Calculated properties

## Ge(100)-(2×1), with one H on each dimer atom, reaction Ge-H* + SiCl4 → Ge-SiCl3* + HCl, 1.28 nm² cell
r2SCAN+rVV10 results
length of the new Si-Ge bond in the product: 2.37 Å

## Si0.5Ge0.5(100)-(2×1):Cl (1 Cl per dimer atom), reaction SiCl4 → SiCl3* + Cl* (opening one of the surface's Si-Ge bonds), cell footprint 1.22 nm²
r2SCAN+rVV10 results
remark: one random arrangement of the alloy
length of the new Si-Ge bond in the product: 2.45 Å
length of the new Cl-Si bond in the product: 2.07 Å